Computed values

compound  theory  total energy with respect to the C2221 structure [meV per atom]
stishovite (SiO2)  PBE  192.9